In the lab, Te (P3121) shows a work function of 4.8 eV (approximate value). DFT (PBEsol) gives the (0001) surface of trigonal Te in P3121 (7.9 Å film) a work function φ of 4.97 eV.
DFT-LDA gives Bi substituting for Si in Zr6MnSi2 in P-62m (25% Bi) a mean density of states in a window of roughly ±0.4 eV centred on E_F of 1.074 states/eV per atom.
DFT (PBEsol) gives the intermetallic V3W (001) surface in Cmcm, No. 63 (8.5 Å thick film) (remark: doubtful) a mean density of states in a window of roughly ±0.2 eV centred on E_F of 1.349 states/eV per atom.
r2SCAN+SOC predicts that intermetallic Ta2NbRu in Fm-3m, No. 225 has a ΔH_f of -0.30 eV atom⁻¹.
HISS+SOC gives Cu1 Ni2 S4 Te2 in Cm, No. 8 a theoretical band-gap energy of 0.00 eV.
HSE06 hybrid DFT predicts that a neutral vacant Co site in intermetallic CoPt4 in I4/mmm, No. 139 (25-site supercell, μ_Co at the Co-rich limit) (remark: doubtful: it includes the strain energy of another functional's geometry) has a ΔE_f of 2.62 eV.
SevenNet-l3i5+D3(BJ) (machine-learned potential) gives a sheet of Sr2SnI6 in C2/m (2 layers) an energy of cleavage of 0.18 J m-2.
DFT-LDA gives a substitutional Se impurity at the S site (site 2 of 6) in Ag1 Bi1 P2 S6 in P-1, No. 2 (site fraction 1/24) (remark: doubtful: it includes the strain energy of another functional's geometry) a ΔE_sub of 0.43 eV.